{"formula": "rhombohedral ordered ScIn0.5Ga0.5O3", "sg": "R3, rhombohedral", "case": "neutral missing In atom (v_In), 40-atom supercell, elemental reference states", "xc": "PBE", "remark": "doubtful: it includes the strain energy of another functional's geometry", "formation energy [eV]": 7.64}
{"formula": "In2ScAlO6", "sg": "P-6m2", "case": "neutral Sc vacancy, 40-atom cell, from the pure elements", "xc": "SevenNet-0 (machine-learned potential)", "formation energy [eV]": 12.84}
{"formula": "trigonal In5GaAs5Sb", "sg": "P3m1, trigonal", "case": "neutral Ga-on-In antisite (Ga_In) (site 5 of 5), 48-atom supercell, elemental reference states", "xc": "WC", "remark": "doubtful: it includes the strain energy of another functional's geometry", "formation energy [eV]": -0.14}
{"formula": "ZrHfO4", "sg": "P-4m2", "case": "neutral O vacancy (next to 2 Hf), under +1% of biaxial strain in the (001) plane, 24-atom cell, from the pure elements", "xc": "PBEsol", "remark": "doubtful", "formation energy [eV]": 6.32}
{"formula": "VWMoSi6", "sg": "Fmm2", "case": "neutral C interstitial, 27-atom cell, from the pure elements", "xc": "PET-OMat-S (machine-learned potential)", "formation energy [eV]": 3.19}
{"formula": "orthorhombic ordered Hg0.25Zn0.75Se0.5Te0.5", "sg": "Pmm2, orthorhombic", "case": "neutral missing Zn atom (v_Zn) (site 3 of 3), 32-atom supercell, elemental reference states", "xc": "PBE+D3", "remark": "doubtful: it includes the strain energy of another functional's geometry", "formation energy [eV]": 2.28}
{"formula": "Hf3ZrSi4Se2S2", "sg": "Cm", "case": "neutral Hf vacancy (next to 4 S, 1 Se and 4 Si), 48-atom cell, from the pure elements", "xc": "PBE", "remark": "doubtful: it includes the strain energy of another functional's geometry", "formation energy [eV]": 4.68}
{"formula": "hexagonal NbWB4", "sg": "P-6m2, hexagonal", "case": "neutral missing B atom (v_B) (site 2 of 6), 48-atom supercell, elemental reference states", "xc": "PET-MAD-S 1.6 (machine-learned potential)", "formation energy [eV]": 2.92}
{"formula": "cubic Li3Au", "sg": "Fm-3m, cubic", "case": "neutral missing Li atom (v_Li) (next to 4 Au and 4 Li), Au-rich limit, 32-atom supercell", "xc": "PBEsol", "formation energy [eV]": 0.09}
{"formula": "monoclinic Sb6Se2Te7", "sg": "C2/m, monoclinic", "case": "neutral missing Sb atom (v_Sb) (site 2 of 2), 30-atom supercell, elemental reference states", "xc": "r²SCAN+D3(BJ)", "formation energy [eV]": 1.52}
{"formula": "trigonal Sn3SSe5", "sg": "P3m1, trigonal", "case": "neutral missing Se atom (v_Se) (site 1 of 5), 36-atom supercell, elemental reference states", "xc": "PBE+D3(BJ)", "remark": "doubtful", "formation energy [eV]": 1.35}
{"formula": "monoclinic WGeSi", "sg": "Cm, monoclinic", "case": "neutral missing W atom (v_W) (next to 8 Ge and 2 Si), 36-atom supercell, elemental reference states", "xc": "AM05", "remark": "doubtful: it includes the strain energy of another functional's geometry", "formation energy [eV]": 1.92}
{"formula": "hexagonal NaLaNi4Si2", "sg": "P-6m2, hexagonal", "case": "neutral missing Ni atom (v_Ni) (site 2 of 2), 32-atom supercell, elemental reference states", "xc": "r2SCAN", "formation energy [eV]": 0.64}
{"formula": "Ca2CuO2Br2", "case": "neutral missing Ca atom (v_Ca) in a sheet, 28-atom supercell, elemental reference states", "xc": "PET-OMAD-S (machine-learned potential)", "formation energy [eV]": 6.15}
{"formula": "monoclinic C", "sg": "C2/m, monoclinic", "case": "neutral interstitial H atom (H_i), 36-atom supercell, elemental reference states", "xc": "LDA", "remark": "doubtful: it includes the strain energy of another functional's geometry", "formation energy [eV]": 2.61}
{"formula": "cubic ordered BaZr0.5Ti0.5O3", "sg": "Fm-3m, cubic", "case": "neutral missing Ti atom (v_Ti), 40-atom supercell, elemental reference states", "xc": "MACE-MPA-0+D3(BJ) (machine-learned potential)", "formation energy [eV]": 15.01}